Calculated properties

| formula | case | theory | remark | result |
|---|---|---|---|---|
| OH-terminated α-cristobalite SiO2(101) with 4.9 OH nm⁻² as single silanols | reaction Mg-O-H* + InMe3 → Mg-O-InMe2* + CH4 (next cycle's ligand exchange; following O-H* + MgCp2 → O-Mg(C5H5)* + CpH and then O-Mg(C5H5)* + H2O → O-Mg(OH)* + CpH; the grafted Mg is bonded to two O and one OH of the surface), 1.63 nm² supercell | transition-state theory on rev-vdW-DF2//r2SCAN+rVV10 | r2SCAN+rVV10 missed its lab check on barriers; the reference surface relaxed to a lower form; the starting fragment isn't quite the equation's | log10 of the first-order rate constant in s⁻¹ for barrier crossing from the adsorbed state at 100 °C 10.5; log10 of the first-order rate constant in s⁻¹ for barrier crossing from the adsorbed state at 200 °C 11.0; log10 of the first-order rate constant in s⁻¹ for barrier crossing from the adsorbed state at 300 °C 11.4; log10 of the first-order rate constant in s⁻¹ for barrier crossing from the adsorbed state at 400 °C 11.6 |
| amorphous Si3N4 with 4.3 NH2 and 4.3 NH per nm² | etch step (*N)3Si(NH2) + HF(g) + H2O(g) → (*N)2SiF(NH2) + *NH + H2O(g) (HF breaking the Si-N back bond, with H2O as the proton's relay), at the Si that starts bonded to N at 1.72, N at 1.75, N at 1.77 and N at 1.77 Å, whose 1.77 Å bond breaks, 1.16 nm² cell | transition-state theory on r2SCAN+rVV10 | this method missed its lab check on barriers; a higher saddle may lie on the way; a lower path may exist; a proton is already shared or passed in the adsorbed state; its edge-sharing tetrahedra may be unusually reactive; one patch of a glass that a learned potential made; one site of one small amorphous model; the surface is metastable, as it has a lower form | base-10 logarithm of the first-order rate constant in s⁻¹ for reaction of the adsorbed reactant at 25 °C -20.1; base-10 logarithm of the first-order rate constant in s⁻¹ for reaction of the adsorbed reactant at 250 °C -5.8; base-10 logarithm of the first-order rate constant in s⁻¹ for reaction of the adsorbed reactant at 600 °C 1.8 |